DFT results

We ran PBEsol0 on Vac_O^0 (site 4 of 4) in WNiLaNaO6 (P2_1/m, monoclinic) (40-atom supercell) and found that its theoretical energy gap between occupied and unoccupied states is 1.596 eV, its cell spin magnetic moment is 6 μ_B and its maximum local spin moment is 1.734 μ_B. When a (110) slab of HgPt (P4/mmm, tetragonal) (4.2 Å thick layer) is calculated with SG4 (remark: doubtful), the N(E) within ~0.2 eV of E_F is 0.536 states/eV per atom. We ran PBEsol on S_N (site 1 of 5) in Cr3Hf4C2N5 (R3m, rhombohedral) (with 20% sulfur) and found that its N(E) within ~0.4 eV of E_F is 0.466 states/eV per atom, its spin polarization ratio near the Fermi energy is 12.76 %, its cell spin magnetic moment is 5.261 μ_B and its maximum local spin moment is 1.774 μ_B. We ran SOGGA on Cd substituting for Ag (site 1 of 3) in CsAg3F6 (P1) (1 in 9) (remark: doubtful: it includes the strain energy of another functional's geometry) and found that its substitution energy E_sub is -2.58 eV. When a (100) film of Co2IrHf2 (about 10 Å thick, orientation given in the ordered crystal's axes, with ruthenium in place of the outermost cobalt) is calculated with HSE06, the theoretical E_gap is 0.00 eV. We ran r2SCAN on Ni substituting for Co in CoPt6In (Pmmm) (1 in 4) (remark: doubtful) and found that its substitution energy E_sub is 0.30 eV. When MgTe (P42/mnm) is calculated with PET-OMat-S+D3(BJ) (machine-learned potential), the enthalpy of formation is -0.77 eV atom⁻¹. In experiments on MgTe (phase not stated), the formation enthalpy is -50 kcal/mol (298 K). We ran r²SCAN+rVV10 on a sheet of PbMnBr4 (P2/m) (3 layers) and found that its net spin moment is 0.83 Bohr magnetons per atom. When a (110) slab of Rh3TaTi2 (P4/mmm, tetragonal) (8.2 Å thick layer) is calculated with HSE06, the vacuum work function is 4.20 eV. We ran HSE12s on Ba4CaTa3O12 (Im-3m) and found that its N(E) within ~0.4 eV of E_F is 0.231 states/eV per atom, its Voigt–Reuss–Hill shear modulus is 84.68 GPa, its polycrystalline Young's modulus (Hill) is 216.3 GPa, its elastic stiffness c11 is 294.3 GPa, its elastic stiffness c12 is 95.39 GPa and its elastic stiffness c44 is 76.05 GPa. When Cd_Ge in A15 V3Ge (substitution level 1/8) is calculated with HSE06, the N(E) within ~0.4 eV of E_F is 0.781 states/eV per atom. We ran r2SCAN on Be8PO7 (Cc, monoclinic) (middle dopant pair) (remark: doubtful: the cell, or its vacuum, may be too small for this result) and found that its pair interaction energy E_int (negative values indicate attraction) is -1.383 eV. When ScZr3Sb2P2 (Cm) is calculated with BEEF-vdW, the N(E) within ~0.4 eV of E_F is 0.492 states/eV per atom. We ran PBEsol on a (010) slab of Ga2Ni4Y2Sr (C2/m, monoclinic) (6.1 Å thick layer) and found that its N(E) within ~0.2 eV of E_F is 0.822 states/eV per atom. When Ge substituting for Al in Ca2PdAl3 (R-3m) (1 in 12) is calculated with PET-OMat-S (machine-learned potential), the substitution energy E_sub is -0.31 eV. We ran r2SCAN on Vac_Zr^0 (site 1 of 2) in Zr2Hf3N5 (Cm, monoclinic) (30-atom supercell) and found that its N(E) within ~0.4 eV of E_F is 0.289 states/eV per atom. When Sb_Al in 211 MAX phase AlNb2C (substitution level 1/8) is calculated with PET-OMAD-S (machine-learned potential), the substitution energy E_sub is 0.22 eV. When NiB4 (R-3m, rhombohedral) is calculated with HSE06, the N(E) within ~0.4 eV of E_F is 0.103 states/eV per atom. When TiTa3C3Si (Cm, monoclinic) is calculated with PBEsol, the lattice constant a is 9.959 Å, the b is 3.047 Å and the c-axis lattice parameter is 6.954 Å. When FePt2 (P-62m) is calculated with r²SCAN+rVV10, the N(E) within ~0.2 eV of E_F is 0.563 states/eV per atom, the spin polarization ratio near the Fermi energy is -56.20 % and the maximum local spin moment is 3.392 μ_B. When B_i^0 in Al12RhRu (Amm2, orthorhombic) (28-atom supercell) is calculated with rVV10, the N(E) within ~0.4 eV of E_F is 0.327 states/eV per atom. When K2SiAs2 (Ibam, orthorhombic) is calculated with vdW-DF3-opt1, the enthalpy of formation is -0.49 eV atom⁻¹. When YGaSe2 (R3m) is calculated with r2SCAN, the density is 4.988 g cm⁻³, the mean distance to the closest neighbouring atom is 2.940 Å and the mean nearest-neighbour (NN) distance of gallium for a coordination number of 6 is 3.084 Å. We ran MACE-MPA-0 (machine-learned potential) on As_N in PtRhSr2N (P4/mmm, tetragonal) (substitution level 1/6) and found that its substitution energy E_sub is 1.15 eV. We ran HSE06 on Nb3Ta5Sc (Imm2, orthorhombic) and found that its atomic volume is 18.6 Å³ per atom. We ran TM on vanadium incorporated on the Pb sublattice in PbSe2 (I4/mcm, tetragonal) (with 6.25% vanadium) (remark: doubtful: the moment doesn't fit the electron count, so bands are partly filled on this k-mesh) and found that its cell spin magnetic moment is 2 μ_B and its maximum local spin moment is 1.847 μ_B. We ran HSE06 on the (100) surface of PtNi3 (I4/mmm) (5.4 Å film) (remark: doubtful: the cells may be in different spin or electronic states, so their differences needn't come from the stated change) and found that its net spin moment is 0.84 Bohr magnetons per atom. We ran PBEsol on RhAsP (P2_1/c, monoclinic) and found that its min. optical phonon freq. at Γ (imag. as negative) is 120.0 cm^-1. When TiAuTl (F-43m) is calculated with HSE06, the K_0 is 115 GPa. We ran PET-OMat-S (machine-learned potential) on InGa4PSb4 (R3m) and found that its Voigt–Reuss–Hill shear modulus is 24.93 GPa, its polycrystalline Young's modulus (Hill) is 63.05 GPa, its elastic stiffness c11 is 78.87 GPa, its elastic stiffness c12 is 28.14 GPa, its elastic stiffness c13 is 23.92 GPa and its elastic stiffness c33 is 92.56 GPa. When the (11-20) surface of GeSi6C (R3m) (7.4 Å film) is calculated with LDA, the N(E) within ~0.2 eV of E_F is 0.236 states/eV per atom. We ran rVV10 on a sheet of Sb2STe2 (Pm, monoclinic) (1L nanosheet) and found that its energy of cleavage is 0.41 J/m^2.